First-principles data

orthorhombic intermetallic Sr2Pd in Pnma; linear response in r2SCAN; electron-phonon coupling parameter λel-ph 0.24
tetragonal Na2TlW2Mo2O12 in P-4m2; r2SCAN; net magnetization 0.00 μB per atom
monoclinic intermetallic AgAuZn2 in P21; r2SCAN; rms Fermi velocity 10.88 10⁵ m/s; a-axis plasma frequency 7.00 eV; unscreened plasma frequency along b 6.89 eV; plasma frequency for light polarized along c 7.13 eV
monoclinic Zn2Mn2GeO8 in C2/m; r2SCAN; D_calc 5.50 g/cm³; decomposition energy ΔEd (compound minus competing phases) 21 meV atom⁻¹; cohesive energy Ec 4.63 eV per atom
hexagonal titanium niobium sulfide (TiNbS4) in P63/mmc; r2SCAN+rVV10; D_calc 3.85 g/cm³; decomposition energy ΔEd (compound minus competing phases) 2 meV atom⁻¹; cohesive energy Ec 5.37 eV per atom; D(EF) 0.10 per eV per atom
rhombohedral rubidium silver indium selenide (RbAgIn2Se4) in R-3m, temperature: 300; Boltzmann equation in PET-MAD, on a structure that the potential relaxed and DFT didn't; relative coherence contribution to the lattice thermal conductivity at room temperature (BTE, machine-learned potential) 33.30 %; fraction of the scattering of heat-carrying phonons arising from four-phonon (4ph) processes at room temperature in a Boltzmann transport calculation with a machine learning interatomic potential (MLIP) 16.4 %; phonon mean free path at 50% cumulative lattice thermal conductivity at room temperature (BTE, machine-learning potential) 2.7 nm; lattice thermal conductivity κa at room temperature (Boltzmann transport, ML potential) 0.97 W m⁻¹ K⁻¹; lattice contribution to the thermal conductivity along b at room temperature (Boltzmann transport, ML interatomic potential) 0.97 W m⁻¹ K⁻¹; phonon thermal conductivity along the c axis at room temperature from the BTE with an ML potential 0.56 W m⁻¹ K⁻¹
orthorhombic Ti3RuRh2SiP2 in Amm2; r2SCAN+rVV10; cell volume per atom 13.8 Å³ per atom
tetragonal intermetallic Fe3Pd2 in P4/mmm; r2SCAN; D_calc 9.44 g/cm³; decomposition energy ΔEd (compound minus competing phases) 14 meV atom⁻¹; cohesive energy Ec 4.53 eV per atom; D(EF) 0.63 per eV per atom
LiBeSb in R3m; HSE06; calculated VBM–CBM gap 1.45 eV
orthorhombic calcium aluminum antimonide (Ca3AlSb3) in Pnma; HSE06; calculated direct band gap 0.76 eV [observed: band gap 0.65 eV]
monoclinic strontium lanthanum aluminum oxide (Sr6La2Al4O15) in C2; HSE06; calculated VBM–CBM gap 5.49 eV
zinc-blende MnSe in F-43m, (110) surface; r2SCAN+rVV10; γ_surf 0.64 J m⁻²
CsInSb4 in C2, (10-1) surface; r2SCAN+rVV10; γ_surf 0.43 J m⁻²
aragonite calcium carbonate; r2SCAN; shear modulus 39 GPa; Young's modulus 99 GPa [observed: shear modulus 38.5 GPa (aragonite, 298 K, Voigt-Reuss-Hill average), Young's modulus 92.6 GPa (aragonite)]
tetragonal yttrium rhenium oxide (Y2ReO5) in I4/m, (211) face; r2SCAN; γ_surf 1.03 J m⁻²
Pb2GeTeSe2 in P3m1, temperature: 600, bands: hse06, doping: 19; r2SCAN's bands fitted to HSE06's (with spin-orbit coupling); band gap Eg used in the calculation (HSE06 including spin–orbit interaction, overlap counted as negative) 0.50 eV